Relaxed structures from a DFT study of Cd on Ga's site next to interstitial Li in GaN (P63mc)

They can include metastable forms and reference structures, such as a clean host or a free molecule. Learned potentials proposed many of the starting structures, and made any amorphous part.

A periodic cell (CdGa149LiN150, charge +1, net moment 1 μB), relaxed in HSE06:
301
Lattice="15.9242 0 0 -7.9621 13.7908 0 0 0 15.534" pbc="T T T"
Ga 6.384 1.848 0.004
Ga 9.53 1.841 0.005
Ga 12.654 1.79 0.047
Ga 3.253 1.864 0.024
Ga 4.778 4.608 0
Ga 7.964 4.602 -0.001
Ga -1.593 4.695 0.047
Ga -3.199 7.375 0.005
Ga 0.007 7.376 -0.001
Ga 3.19 7.363 0
Ga 9.551 7.35 -0.001
Ga -4.779 10.096 0.004
Ga -1.593 10.116 0
Ga 4.772 10.104 0
Ga 7.953 10.107 0
Ga -6.358 12.799 0.024
Ga -3.178 12.867 0.003
Ga -0.003 12.87 0
Ga 3.17 12.854 -0.001
Cd 0.085 1.789 0.132
N 1.584 4.597 1.946
N 7.964 4.597 1.95
N 11.157 4.591 1.944
N 6.37 7.354 1.949
N 9.556 7.353 1.95
N 1.591 10.114 1.95
N 6.366 12.878 1.946
N 3.188 1.838 1.963
N 6.371 1.841 1.952
N 9.552 1.839 1.954
N 12.737 1.831 1.974
N -1.587 4.603 1.974
N 4.774 4.596 1.951
N -3.187 7.357 1.954
N -0.001 7.357 1.952
N 3.185 7.356 1.951
N -4.778 10.111 1.952
N -1.594 10.114 1.951
N 4.777 10.112 1.951
N 7.961 10.116 1.951
N -6.367 12.869 1.963
N -3.187 12.872 1.953
N -0.002 12.872 1.951
N 3.182 12.871 1.952
N 0.016 1.829 2.231
Ga 4.787 0.918 2.599
Ga 7.961 0.918 2.593
Ga 11.134 0.912 2.606
Ga 3.18 3.683 2.596
Ga 6.37 3.68 2.589
Ga 9.556 3.678 2.588
Ga 12.742 3.676 2.604
Ga 1.594 6.439 2.589
Ga 4.778 6.438 2.587
Ga 7.961 6.436 2.587
Ga 11.147 6.434 2.588
Ga -1.592 6.451 2.606
Ga -3.184 9.196 2.593
Ga 0 9.197 2.589
Ga 3.183 9.195 2.588
Ga 6.368 9.192 2.587
Ga 9.552 9.192 2.589
Ga -4.771 11.944 2.599
Ga 1.589 11.95 2.589
Ga 4.775 11.949 2.589
Ga -1.591 11.951 2.59
Ga 7.955 11.953 2.596
Ga 1.626 0.9 2.671
Ga 14.319 0.901 2.653
Ga 0.01 3.697 2.653
N 4.782 0.919 4.547
N 7.962 0.919 4.542
N 3.183 3.678 4.547
N 6.37 3.678 4.539
N 9.556 3.678 4.539
N 1.593 6.438 4.541
N 4.778 6.437 4.538
N 7.962 6.436 4.537
N 11.147 6.434 4.539
N -3.185 9.194 4.542
N -0.001 9.195 4.54
N 3.183 9.195 4.539
N 6.369 9.193 4.538
N 9.555 9.193 4.539
N -4.775 11.947 4.547
N 4.776 11.95 4.541
N -1.592 11.952 4.541
N 1.591 11.952 4.54
N 7.961 11.953 4.548
N 1.618 0.905 4.605
N 11.142 0.919 4.551
N 14.315 0.908 4.595
N 0.001 3.698 4.594
N 12.741 3.676 4.552
N -1.594 6.44 4.551
Ga 0.002 1.837 5.181
Ga 3.2 1.842 5.202
Ga 6.374 1.841 5.179
Ga 9.55 1.84 5.179
Ga 12.729 1.839 5.2
Ga -1.598 4.605 5.2
Ga 1.6 4.607 5.198
Ga 4.78 4.6 5.174
Ga 7.962 4.599 5.174
Ga 11.145 4.598 5.179
Ga -3.188 7.358 5.179
Ga 0.002 7.359 5.179
Ga 3.187 7.358 5.173
Ga 6.37 7.355 5.174
Ga 9.553 7.354 5.174
Ga -4.777 10.109 5.179
Ga -1.592 10.114 5.178
Ga 1.592 10.114 5.176
Ga 4.776 10.11 5.173
Ga 7.961 10.109 5.174
Ga -6.365 12.857 5.202
Ga -3.183 12.87 5.181
Ga -0.001 12.871 5.178
Ga 3.182 12.868 5.179
Ga 6.365 12.86 5.198
N -0.001 1.839 7.142
N 3.191 1.841 7.148
N 6.371 1.84 7.13
N 9.552 1.839 7.13
N 12.734 1.841 7.149
N -1.597 4.601 7.149
N 1.597 4.602 7.147
N 4.781 4.6 7.125
N 7.961 4.598 7.125
N 11.143 4.599 7.131
N -3.187 7.357 7.13
N -0.001 7.358 7.129
N 3.187 7.357 7.125
N 6.37 7.355 7.126
N 9.553 7.355 7.125
N -4.778 10.111 7.13
N -1.593 10.114 7.13
N 1.591 10.114 7.128
N 4.776 10.11 7.125
N 7.961 10.108 7.125
N -6.368 12.865 7.148
N -3.184 12.871 7.132
N -0.001 12.872 7.13
N 3.181 12.87 7.129
N 6.368 12.865 7.147
Ga 1.593 0.919 7.767
Ga 4.784 0.917 7.768
Ga 7.961 0.919 7.765
Ga 11.139 0.916 7.766
Ga 14.331 0.918 7.766
Ga 0.001 3.678 7.766
Ga 3.194 3.682 7.763
Ga 6.371 3.679 7.762
Ga 9.549 3.678 7.759
Ga 12.732 3.682 7.768
Ga -1.593 6.444 7.766
Ga 1.594 6.446 7.761
Ga 4.778 6.438 7.761
Ga 7.961 6.436 7.761
Ga 11.144 6.44 7.759
Ga -3.185 9.195 7.765
Ga -0.001 9.197 7.764
Ga 3.184 9.194 7.761
Ga 6.368 9.192 7.761
Ga 9.554 9.192 7.762
Ga -4.772 11.947 7.768
Ga 4.769 11.945 7.761
Ga 7.963 11.941 7.763
Ga -1.592 11.951 7.765
Ga 1.59 11.951 7.764
N 1.59 0.921 9.728
N 4.782 0.917 9.719
N 7.961 0.919 9.718
N 11.14 0.917 9.719
N 14.329 0.915 9.73
N 0.003 3.682 9.73
N 3.196 3.681 9.711
N 6.37 3.678 9.715
N 9.547 3.676 9.713
N 12.729 3.683 9.722
N -1.594 6.443 9.719
N 1.593 6.45 9.711
N 4.777 6.437 9.715
N 7.961 6.436 9.715
N 11.144 6.443 9.713
N -3.185 9.195 9.718
N -0.002 9.196 9.718
N 3.182 9.195 9.713
N 6.368 9.193 9.715
N 9.554 9.193 9.715
N -4.773 11.949 9.719
N 4.765 11.944 9.711
N 7.964 11.94 9.71
N -1.593 11.952 9.719
N 1.589 11.952 9.718
Ga -0.004 1.841 10.35
Ga 3.194 1.844 10.334
Ga 9.549 1.839 10.35
Ga 12.728 1.841 10.335
Ga -1.6 4.606 10.335
Ga 1.612 4.613 10.317
Ga 7.958 4.599 10.349
Ga 11.128 4.608 10.329
Ga -3.188 7.359 10.35
Ga 3.188 7.361 10.348
Ga 6.369 7.355 10.35
Ga 9.55 7.358 10.349
Ga 4.774 10.107 10.348
Ga 6.365 12.846 10.317
Ga -6.37 12.861 10.334
Ga 6.372 1.841 10.35
Ga 4.784 4.602 10.351
Ga 0 7.361 10.351
Ga -4.778 10.11 10.35
Ga -1.593 10.115 10.352
Ga 1.591 10.114 10.351
Ga 7.961 10.105 10.351
Ga -3.183 12.87 10.352
Ga -0.002 12.871 10.352
Ga 3.18 12.868 10.351
N -0.019 1.849 12.337
N 3.195 1.849 12.288
N 6.371 1.842 12.305
N 9.551 1.841 12.305
N 12.732 1.851 12.296
N -1.607 4.597 12.296
N 1.645 4.632 12.268
N 4.786 4.602 12.305
N 7.956 4.6 12.304
N 11.106 4.621 12.288
N -3.189 7.357 12.305
N -0.001 7.355 12.307
N 3.192 7.363 12.301
N 6.37 7.355 12.303
N 9.549 7.359 12.304
N -4.78 10.111 12.305
N -1.595 10.115 12.306
N 1.591 10.114 12.305
N 4.774 10.102 12.301
N 7.962 10.103 12.305
N 6.365 12.808 12.268
N -6.374 12.857 12.288
N -3.187 12.872 12.308
N -0.003 12.872 12.306
N 3.184 12.872 12.307
Ga 14.295 0.815 12.85
Ga 0.072 3.761 12.85
Ga 1.61 0.909 12.874
Ga 4.782 0.92 12.932
Ga 7.959 0.918 12.938
Ga 11.136 0.918 12.941
Ga 3.205 3.682 12.935
Ga 6.37 3.679 12.942
Ga 9.533 3.677 12.941
Ga 12.667 3.719 12.869
Ga -1.596 6.445 12.941
Ga 4.78 6.44 12.94
Ga 7.959 6.438 12.94
Ga 1.605 6.462 12.94
Ga 11.137 6.455 12.941
Ga -3.185 9.197 12.938
Ga -0.002 9.198 12.94
Ga 3.183 9.195 12.942
Ga 6.367 9.189 12.94
Ga 9.553 9.192 12.942
Ga -4.775 11.947 12.932
Ga 4.76 11.928 12.941
Ga 7.968 11.932 12.935
Ga -1.593 11.952 12.941
Ga 1.587 11.951 12.94
Li -1.551 2.734 14.184
N 1.833 0.781 14.803
N 14.195 0.875 14.799
N -0.03 3.818 14.799
N 4.803 0.914 14.89
N 7.954 0.917 14.892
N 11.098 0.905 14.895
N 3.176 3.682 14.893
N 6.37 3.681 14.897
N 9.561 3.677 14.894
N 12.776 3.656 14.874
N 4.777 6.439 14.894
N 7.962 6.435 14.893
N 11.15 6.431 14.894
N -1.604 6.485 14.895
N 1.599 6.459 14.892
N -3.187 9.202 14.892
N -0.002 9.204 14.893
N 3.182 9.195 14.895
N 6.367 9.192 14.894
N 9.551 9.192 14.897
N -4.76 11.932 14.89
N 1.582 11.948 14.893
N 4.76 11.934 14.892
N -1.594 11.953 14.895
N 7.954 11.957 14.893
Ga 1.579 4.623 15.522
Ga 11.156 4.591 15.527
Ga 6.37 7.354 15.531
Ga 1.591 10.114 15.532
Ga 6.34 12.869 15.522

A periodic cell (CdGa149LiN150, charge +1, net moment 1 μB), relaxed in HSE06:
301
Lattice="15.9242 0 0 -7.9621 13.7908 0 0 0 15.534" pbc="T T T"
Ga 6.391 1.842 0
Ga 9.526 1.84 0.004
Ga 12.635 1.792 0.047
Ga 7.961 4.603 -0.002
Ga -1.604 4.71 0.047
Ga -3.201 7.378 0.004
Ga 0.007 7.375 -0.001
Ga 3.191 7.361 -0.001
Ga 9.549 7.353 -0.002
Ga -4.769 10.093 0
Ga 4.775 10.104 -0.001
Ga 3.171 12.855 -0.001
Cd 0.126 1.766 0.06
N 1.587 4.598 1.946
N 11.151 4.594 1.946
N 6.37 7.355 1.949
N 6.366 12.875 1.946
N 3.196 1.837 1.957
N 6.376 1.842 1.954
N 9.549 1.841 1.956
N 12.724 1.836 1.977
N -1.598 4.611 1.977
N 4.774 4.596 1.951
N 7.963 4.598 1.95
N -3.19 7.358 1.956
N -0.001 7.356 1.954
N 3.187 7.356 1.952
N 9.553 7.354 1.95
N -4.777 10.106 1.954
N -1.593 10.112 1.952
N 1.593 10.113 1.951
N 4.777 10.111 1.952
N 7.961 10.116 1.951
N -6.363 12.862 1.957
N -3.183 12.87 1.952
N 0.001 12.872 1.952
N 3.183 12.871 1.954
N 0.006 1.835 2.262
Ga 1.664 0.878 2.642
Ga 4.794 0.916 2.592
Ga 7.96 0.917 2.593
Ga 11.121 0.91 2.608
Ga 14.275 0.884 2.641
Ga 0.002 3.744 2.641
Ga 3.185 3.679 2.588
Ga 6.37 3.679 2.587
Ga 9.551 3.68 2.589
Ga 12.731 3.682 2.606
Ga 1.596 6.445 2.588
Ga 4.779 6.436 2.586
Ga 7.96 6.437 2.587
Ga 11.143 6.437 2.589
Ga -1.598 6.462 2.608
Ga -3.184 9.197 2.593
Ga 0.001 9.198 2.589
Ga 3.184 9.194 2.588
Ga 6.369 9.192 2.586
Ga 9.553 9.192 2.587
Ga -4.766 11.939 2.592
Ga 1.589 11.949 2.589
Ga 4.771 11.944 2.588
Ga -1.59 11.95 2.588
Ga 7.961 11.95 2.588
N 4.78 0.919 4.544
N 7.962 0.918 4.544
N 3.182 3.678 4.543
N 6.369 3.677 4.539
N 9.554 3.678 4.541
N 1.592 6.436 4.541
N 4.777 6.436 4.538
N 7.961 6.436 4.538
N 11.146 6.435 4.541
N -3.184 9.195 4.544
N 0 9.194 4.541
N 3.183 9.194 4.539
N 6.369 9.193 4.538
N 9.554 9.194 4.539
N -4.775 11.949 4.544
N -1.592 11.951 4.54
N 1.591 11.952 4.541
N 4.776 11.952 4.541
N 7.96 11.954 4.543
N 1.604 0.912 4.583
N 11.142 0.919 4.553
N 14.32 0.914 4.582
N -0.002 3.689 4.582
N 12.738 3.678 4.554
N -1.594 6.44 4.553
Ga 0.001 1.838 5.194
Ga 3.202 1.845 5.193
Ga 6.373 1.84 5.178
Ga 9.548 1.84 5.182
Ga 12.724 1.843 5.199
Ga -1.604 4.608 5.199
Ga 1.605 4.607 5.195
Ga 4.781 4.6 5.174
Ga 7.96 4.599 5.175
Ga 11.14 4.601 5.182
Ga -3.19 7.36 5.182
Ga 0.002 7.36 5.181
Ga 3.187 7.358 5.175
Ga 6.369 7.355 5.175
Ga 9.551 7.356 5.175
Ga -4.777 10.11 5.178
Ga -1.592 10.114 5.179
Ga 1.592 10.113 5.177
Ga 4.776 10.109 5.175
Ga 7.961 10.108 5.174
Ga -6.367 12.853 5.193
Ga -3.182 12.869 5.179
Ga -0.001 12.87 5.179
Ga 3.181 12.867 5.181
Ga 6.367 12.855 5.195
N -0.001 1.839 7.144
N 3.186 1.839 7.14
N 6.37 1.839 7.129
N 9.552 1.839 7.132
N 12.737 1.84 7.147
N -1.595 4.598 7.147
N 1.593 4.598 7.143
N 4.778 4.598 7.125
N 7.96 4.598 7.126
N 11.144 4.599 7.133
N -3.186 7.356 7.132
N -0.001 7.357 7.131
N 3.186 7.356 7.126
N 6.369 7.355 7.127
N 9.552 7.356 7.126
N -4.778 10.112 7.129
N -1.593 10.114 7.13
N 1.592 10.113 7.129
N 4.777 10.112 7.126
N 7.961 10.111 7.125
N -6.369 12.87 7.14
N -3.184 12.871 7.13
N -0.001 12.871 7.13
N 3.182 12.871 7.131
N 6.369 12.869 7.143
Ga 1.593 0.919 7.775
Ga 4.782 0.916 7.767
Ga 7.96 0.918 7.766
Ga 11.139 0.916 7.768
Ga 14.331 0.918 7.776
Ga 0.001 3.678 7.776
Ga 3.192 3.68 7.764
Ga 6.369 3.678 7.763
Ga 9.548 3.678 7.762
Ga 12.732 3.681 7.771
Ga -1.594 6.443 7.768
Ga 1.594 6.445 7.764
Ga 4.778 6.437 7.763
Ga 7.96 6.437 7.763
Ga 11.143 6.441 7.762
Ga -3.185 9.196 7.766
Ga -0.001 9.197 7.766
Ga 3.184 9.194 7.762
Ga 6.369 9.193 7.763
Ga 9.554 9.193 7.763
Ga -4.772 11.949 7.767
Ga 4.77 11.946 7.764
Ga 7.964 11.944 7.764
Ga -1.592 11.951 7.766
Ga 1.589 11.951 7.766
N 1.59 0.921 9.73
N 4.78 0.917 9.717
N 7.961 0.918 9.717
N 11.143 0.918 9.721
N 14.331 0.917 9.735
N 0.002 3.679 9.735
N 3.192 3.678 9.713
N 6.369 3.678 9.715
N 9.546 3.677 9.713
N 12.731 3.682 9.725
N -1.594 6.439 9.721
N 1.593 6.445 9.713
N 4.777 6.436 9.715
N 7.961 6.436 9.716
N 11.143 6.443 9.713
N -3.185 9.195 9.717
N -0.001 9.195 9.719
N 3.183 9.195 9.714
N 6.369 9.194 9.715
N 9.554 9.194 9.715
N 4.769 11.946 9.713
N 7.965 11.945 9.713
N -4.775 11.951 9.717
N -1.593 11.952 9.718
N 1.591 11.952 9.719
Ga 3.192 1.84 10.347
Ga 12.73 1.84 10.344
Ga -1.599 4.604 10.344
Ga 1.61 4.609 10.327
Ga 11.127 4.608 10.332
Ga 6.368 12.849 10.327
Ga -6.367 12.864 10.347
Ga 0.001 1.838 10.369
Ga 6.371 1.84 10.352
Ga 9.549 1.839 10.351
Ga 4.782 4.6 10.352
Ga 7.956 4.599 10.351
Ga -3.189 7.359 10.351
Ga 0 7.359 10.354
Ga 3.188 7.359 10.35
Ga 6.369 7.355 10.351
Ga 9.549 7.359 10.351
Ga -4.778 10.111 10.352
Ga -1.593 10.114 10.353
Ga 1.592 10.113 10.353
Ga 4.775 10.108 10.35
Ga 7.962 10.107 10.352
Ga -3.183 12.87 10.355
Ga -0.002 12.871 10.353
Ga 3.181 12.869 10.354
N 3.196 1.845 12.296
N 6.373 1.841 12.303
N 9.552 1.842 12.304
N 12.734 1.851 12.306
N -1.606 4.595 12.306
N 1.639 4.627 12.279
N 4.784 4.6 12.306
N 7.954 4.6 12.304
N 11.104 4.621 12.289
N -3.189 7.355 12.304
N -0.001 7.353 12.308
N 3.191 7.362 12.302
N 6.369 7.355 12.304
N 9.547 7.36 12.304
N -4.778 10.108 12.303
N -1.593 10.113 12.306
N 1.592 10.113 12.306
N 4.775 10.104 12.302
N 7.962 10.105 12.306
N 6.367 12.816 12.279
N -6.37 12.858 12.296
N -3.184 12.871 12.307
N 0 12.872 12.306
N 3.185 12.873 12.308
N -0.013 1.846 12.351
Ga 14.301 0.825 12.866
Ga 1.622 0.902 12.929
Ga 4.788 0.917 12.943
Ga 7.96 0.918 12.94
Ga 11.134 0.918 12.945
Ga 3.205 3.676 12.942
Ga 6.37 3.677 12.943
Ga 9.531 3.677 12.942
Ga 12.664 3.721 12.875
Ga 0.067 3.751 12.866
Ga -1.598 6.447 12.945
Ga 4.78 6.438 12.941
Ga 7.958 6.438 12.94
Ga 1.604 6.46 12.943
Ga 11.136 6.456 12.942
Ga -3.185 9.197 12.94
Ga -0.001 9.198 12.942
Ga 3.184 9.194 12.943
Ga 6.368 9.19 12.941
Ga 9.555 9.194 12.943
Ga -4.77 11.944 12.943
Ga 4.762 11.93 12.943
Ga 7.973 11.935 12.942
Ga -1.591 11.951 12.943
Ga 1.588 11.95 12.942
Li -1.571 2.745 14.218
N 1.822 0.786 14.843
N 14.177 0.888 14.833
N -0.051 3.827 14.833
N 4.833 0.912 14.893
N 7.963 0.915 14.892
N 11.089 0.904 14.897
N 3.177 3.674 14.898
N 6.371 3.68 14.897
N 9.557 3.678 14.895
N 12.764 3.663 14.882
N 4.778 6.436 14.895
N 7.961 6.436 14.893
N 11.147 6.433 14.895
N -1.608 6.493 14.897
N 1.599 6.457 14.895
N -3.181 9.195 14.892
N 0.002 9.202 14.894
N 3.184 9.194 14.895
N 6.369 9.193 14.895
N 9.553 9.191 14.897
N -4.743 11.907 14.893
N -1.585 11.947 14.895
N 1.586 11.946 14.894
N 4.762 11.935 14.895
N 7.961 11.961 14.898
Ga 3.257 1.828 15.531
Ga 1.583 4.618 15.517
Ga 4.776 4.6 15.531
Ga 11.148 4.596 15.528
Ga 6.37 7.355 15.531
Ga -1.591 10.114 15.532
Ga 1.593 10.113 15.531
Ga 7.958 10.112 15.531
Ga -6.324 12.814 15.531
Ga -3.174 12.865 15.528
Ga 0 12.869 15.532
Ga 6.347 12.869 15.517

A periodic cell (CdGa149LiN150), relaxed in HSE06:
301
Lattice="15.9242 0 0 -7.9621 13.7908 0 0 0 15.534" pbc="T T T"
Ga 6.386 1.841 0.002
Ga 9.53 1.839 0.005
Ga 12.651 1.783 0.047
Ga 7.963 4.601 -0.001
Ga -1.588 4.701 0.047
Ga -3.198 7.376 0.005
Ga 0.008 7.372 -0.002
Ga 3.19 7.359 0
Ga 9.551 7.352 -0.001
Ga -4.771 10.098 0.002
Ga 4.776 10.107 0
Ga 3.174 12.856 -0.002
Cd 0.129 1.764 0.119
N 1.582 4.596 1.946
N 11.153 4.593 1.946
N 6.365 12.881 1.946
N 3.188 1.835 1.956
N 6.374 1.841 1.955
N 9.55 1.84 1.957
N 12.728 1.833 1.977
N -1.593 4.61 1.977
N 4.774 4.596 1.951
N 7.963 4.598 1.951
N -3.188 7.358 1.957
N -0.001 7.357 1.954
N 3.185 7.356 1.953
N 6.37 7.355 1.95
N 9.554 7.353 1.951
N -4.777 10.109 1.955
N -1.593 10.113 1.952
N 1.593 10.113 1.952
N 4.777 10.112 1.953
N 7.961 10.117 1.951
N -6.364 12.871 1.956
N -3.184 12.871 1.951
N 0 12.872 1.952
N 3.182 12.871 1.954
N 0.001 1.838 2.242
Ga 4.78 0.919 2.589
Ga 7.959 0.918 2.593
Ga 11.132 0.913 2.606
Ga 14.32 0.911 2.647
Ga 0.002 3.692 2.647
Ga 3.177 3.674 2.584
Ga 6.368 3.678 2.586
Ga 9.555 3.679 2.587
Ga 12.741 3.677 2.601
Ga 1.593 6.434 2.586
Ga 4.777 6.435 2.585
Ga 7.961 6.436 2.587
Ga 11.146 6.435 2.588
Ga -1.594 6.451 2.606
Ga -3.185 9.197 2.593
Ga 0 9.196 2.589
Ga 3.185 9.194 2.588
Ga 6.37 9.195 2.585
Ga 9.553 9.195 2.586
Ga -4.776 11.949 2.589
Ga -1.593 11.952 2.587
Ga 1.59 11.95 2.589
Ga 4.779 11.952 2.586
Ga 7.961 11.961 2.584
Ga 1.614 0.907 2.651
N 4.782 0.919 4.544
N 7.961 0.918 4.544
N 3.182 3.678 4.543
N 6.37 3.678 4.539
N 9.554 3.679 4.54
N 1.594 6.439 4.541
N 4.778 6.437 4.538
N 7.961 6.436 4.539
N 11.146 6.435 4.54
N -3.184 9.195 4.544
N 0 9.196 4.541
N 3.183 9.195 4.54
N 6.369 9.193 4.538
N 9.554 9.193 4.539
N -4.775 11.948 4.544
N 4.775 11.949 4.541
N -1.592 11.951 4.54
N 1.591 11.951 4.541
N 7.96 11.954 4.543
N 1.616 0.906 4.598
N 11.139 0.919 4.553
N 14.308 0.908 4.596
N -0.002 3.704 4.596
N 12.739 3.678 4.553
N -1.596 6.443 4.553
Ga 0 1.839 5.168
Ga 3.196 1.84 5.194
Ga 6.371 1.84 5.176
Ga 9.549 1.84 5.18
Ga 12.729 1.839 5.199
Ga -1.598 4.606 5.2
Ga 1.598 4.605 5.195
Ga 4.777 4.598 5.171
Ga 7.96 4.598 5.174
Ga 11.144 4.598 5.179
Ga -3.189 7.359 5.18
Ga 0.002 7.358 5.179
Ga 3.186 7.357 5.173
Ga 6.369 7.355 5.174
Ga 9.552 7.356 5.174
Ga -4.777 10.112 5.176
Ga -1.592 10.115 5.178
Ga 1.592 10.114 5.176
Ga 4.776 10.111 5.173
Ga 7.961 10.113 5.171
Ga -6.366 12.861 5.194
Ga -3.184 12.871 5.176
Ga -0.001 12.87 5.177
Ga 3.183 12.868 5.179
Ga 6.365 12.862 5.195
N -0.001 1.84 7.135
N 3.191 1.841 7.143
N 6.371 1.84 7.129
N 9.551 1.84 7.131
N 12.732 1.841 7.149
N -1.598 4.602 7.149
N 1.597 4.602 7.145
N 4.781 4.6 7.124
N 7.96 4.599 7.126
N 11.142 4.6 7.132
N -3.187 7.358 7.131
N -0.001 7.358 7.13
N 3.187 7.357 7.126
N 6.369 7.355 7.127
N 9.552 7.356 7.126
N -4.778 10.111 7.129
N -1.593 10.114 7.13
N 1.592 10.114 7.129
N 4.776 10.11 7.126
N 7.961 10.109 7.124
N -6.369 12.865 7.143
N -3.183 12.871 7.129
N -0.001 12.871 7.13
N 3.182 12.87 7.13
N 6.367 12.865 7.145
Ga 1.591 0.92 7.764
Ga 4.782 0.917 7.766
Ga 7.96 0.919 7.765
Ga 11.14 0.917 7.767
Ga 14.333 0.919 7.765
Ga 0.001 3.676 7.765
Ga 3.193 3.68 7.763
Ga 6.369 3.678 7.762
Ga 9.549 3.678 7.761
Ga 12.732 3.682 7.769
Ga -1.594 6.443 7.767
Ga 1.594 6.444 7.763
Ga 4.778 6.437 7.762
Ga 7.961 6.436 7.762
Ga 11.144 6.44 7.761
Ga -3.186 9.196 7.765
Ga -0.001 9.196 7.766
Ga 3.184 9.194 7.762
Ga 6.369 9.193 7.762
Ga 9.554 9.194 7.762
Ga -4.773 11.949 7.766
Ga 4.771 11.946 7.763
Ga 7.964 11.943 7.763
Ga -1.593 11.952 7.766
Ga 1.59 11.951 7.766
N 1.59 0.921 9.722
N 4.782 0.916 9.715
N 7.961 0.918 9.718
N 11.14 0.916 9.719
N 14.33 0.916 9.726
N 0.002 3.681 9.726
N 3.195 3.68 9.709
N 6.37 3.678 9.715
N 9.547 3.677 9.714
N 12.729 3.683 9.721
N -1.593 6.443 9.719
N 1.593 6.448 9.712
N 4.777 6.437 9.715
N 7.961 6.436 9.716
N 11.144 6.442 9.714
N -3.185 9.195 9.718
N -0.001 9.196 9.719
N 3.183 9.195 9.715
N 6.369 9.193 9.715
N 9.554 9.194 9.715
N -4.772 11.949 9.715
N 4.767 11.945 9.712
N 7.965 11.941 9.709
N -1.592 11.952 9.719
N 1.59 11.952 9.719
Ga 3.191 1.841 10.341
Ga 12.731 1.84 10.338
Ga -1.598 4.604 10.338
Ga 1.61 4.608 10.322
Ga 11.131 4.606 10.334
Ga -6.369 12.864 10.341
Ga 6.368 12.85 10.322
Ga 0 1.839 10.362
Ga 6.369 1.839 10.353
Ga 9.55 1.839 10.353
Ga 4.781 4.599 10.353
Ga 7.957 4.598 10.352
Ga -3.187 7.359 10.353
Ga 0 7.359 10.354
Ga 3.188 7.359 10.351
Ga 6.369 7.356 10.352
Ga 9.551 7.359 10.352
Ga -4.778 10.113 10.353
Ga -1.593 10.115 10.354
Ga 1.592 10.113 10.353
Ga 4.775 10.109 10.352
Ga 7.962 10.108 10.353
Ga -3.184 12.871 10.355
Ga -0.002 12.871 10.354
Ga 3.182 12.869 10.354
N -0.016 1.848 12.334
N 3.199 1.848 12.282
N 6.373 1.841 12.303
N 9.551 1.841 12.305
N 12.729 1.85 12.293
N -1.607 4.6 12.294
N 1.641 4.628 12.27
N 4.786 4.601 12.306
N 7.956 4.6 12.305
N 11.109 4.619 12.291
N -3.189 7.356 12.305
N 0 7.354 12.308
N 3.192 7.362 12.303
N 6.37 7.355 12.305
N 9.549 7.358 12.305
N -4.778 10.109 12.303
N -1.593 10.113 12.307
N 1.593 10.113 12.306
N 4.775 10.103 12.303
N 7.963 10.103 12.306
N 6.367 12.813 12.27
N -6.371 12.854 12.282
N -3.185 12.871 12.307
N 0 12.871 12.307
N 3.185 12.872 12.308
Ga 14.301 0.825 12.864
Ga 1.619 0.904 12.925
Ga 4.78 0.92 12.943
Ga 7.959 0.918 12.943
Ga 11.139 0.92 12.945
Ga 3.202 3.674 12.939
Ga 6.369 3.677 12.944
Ga 9.535 3.676 12.943
Ga 12.676 3.714 12.876
Ga 0.067 3.751 12.865
Ga -1.597 6.443 12.945
Ga 4.779 6.437 12.943
Ga 7.959 6.437 12.942
Ga 1.604 6.455 12.945
Ga 11.139 6.453 12.943
Ga -3.186 9.197 12.943
Ga -0.001 9.197 12.943
Ga 3.185 9.194 12.945
Ga 6.369 9.191 12.943
Ga 9.555 9.194 12.944
Ga -4.777 11.949 12.943
Ga 4.766 11.932 12.945
Ga 7.974 11.939 12.939
Ga -1.594 11.953 12.944
Ga 1.589 11.951 12.943
Li -1.539 2.727 14.238
N 1.819 0.789 14.808
N 14.172 0.88 14.806
N -0.046 3.835 14.807
N 4.831 0.915 14.893
N 7.962 0.916 14.894
N 11.09 0.905 14.897
N 3.178 3.674 14.893
N 6.373 3.681 14.898
N 9.56 3.678 14.896
N 12.772 3.659 14.878
N 4.779 6.436 14.896
N 7.962 6.435 14.894
N 11.149 6.431 14.896
N -1.608 6.492 14.897
N 1.601 6.456 14.895
N -3.182 9.195 14.894
N 0.002 9.202 14.895
N 3.185 9.194 14.897
N 6.37 9.192 14.896
N 9.553 9.189 14.898
N -4.747 11.908 14.893
N -1.586 11.948 14.896
N 1.586 11.946 14.895
N 4.764 11.934 14.895
N 7.961 11.96 14.893
Ga 3.235 1.821 15.527
Ga 1.574 4.607 15.518
Ga 4.772 4.596 15.531
Ga 11.158 4.59 15.527
Ga 6.37 7.355 15.532
Ga -1.592 10.115 15.532
Ga 1.594 10.112 15.532
Ga 7.96 10.118 15.531
Ga -6.329 12.837 15.527
Ga -3.179 12.868 15.527
Ga -0.001 12.87 15.532
Ga 6.352 12.882 15.518
